{"formula": "CrB-type HfAl", "sg": "Cmcm, No. 63", "case": "monocrystalline with (011) top facet, current flow along [100], zero surface specularity", "xc": "r2SCAN + a Boltzmann size-effect model", "remark": "not checked against measurements; its bulk resistivity comes from a calculation that missed its lab check", "thin-film resistivity at 295 K and 5 nm thickness [micro-ohm cm]": 18.2, "thin-film resistivity at 295 K and 10 nm thickness [micro-ohm cm]": 16.0, "thin-film resistivity at 295 K and 20 nm thickness [micro-ohm cm]": 15.0}
{"formula": "rhombohedral Al5 Mo1", "sg": "R-3c, No. 167", "case": "monocrystalline with (10-10) top facet, current flow along [-12-10], zero surface specularity", "xc": "r2SCAN + a Boltzmann size-effect model", "remark": "not checked against measurements; its bulk resistivity comes from a calculation that missed its lab check", "thin-film resistivity at 295 K and 5 nm thickness [micro-ohm cm]": 43.1, "thin-film resistivity at 295 K and 10 nm thickness [micro-ohm cm]": 31.9, "thin-film resistivity at 295 K and 20 nm thickness [micro-ohm cm]": 26.0}
{"formula": "hexagonal Ge2 Ni3 Sr1", "sg": "P63/mmc, No. 194", "case": "single-crystalline, specularity parameter p = 0, average over crystal orientations", "xc": "RPBE + a Boltzmann size-effect model", "remark": "not checked against measurements; its bulk resistivity comes from a calculation that missed its lab check", "thin-film resistivity at 295 K and 5 nm thickness [micro-ohm cm]": 120, "thin-film resistivity at 295 K and 10 nm thickness [micro-ohm cm]": 93.3, "thin-film resistivity at 295 K and 20 nm thickness [micro-ohm cm]": 78.7, "thin-film resistivity at 295 K and 50 nm thickness [micro-ohm cm]": 70.2}
{"formula": "6R-calcium disilicide", "sg": "R-3m, No. 166", "case": "single-crystalline, (11-20) top surface, in-plane current with I ⟂ [1-100], specularity parameter p = 0 at all surfaces", "xc": "r2SCAN + a Boltzmann size-effect model", "remark": "not checked against measurements; its bulk resistivity comes from a calculation that missed its lab check", "thin-film resistivity at 295 K and 5 nm thickness [micro-ohm cm]": 54.2, "thin-film resistivity at 295 K and 10 nm thickness [micro-ohm cm]": 42.5, "thin-film resistivity at 295 K and 20 nm thickness [micro-ohm cm]": 35.5}
{"formula": "LiRhAl2", "sg": "Fm-3m", "case": "averaged over orientations, single crystal with fully diffuse surfaces", "xc": "PBEsol + a Boltzmann size-effect model", "remark": "not checked against measurements; its bulk resistivity comes from a calculation that missed its lab check", "thin-film resistivity at 295 K and 5 nm thickness [micro-ohm cm]": 16.2, "thin-film resistivity at 295 K and 10 nm thickness [micro-ohm cm]": 12.3, "thin-film resistivity at 295 K and 20 nm thickness [micro-ohm cm]": 10.2, "thin-film resistivity at 295 K and 50 nm thickness [micro-ohm cm]": 9.02}